Calculated properties

Task: estimate the r2SCAN result for the (100) facet of Mo6WTa2 (space group C2/m) (12.2 Å film).
Answer: surface energy 3.29 J m-2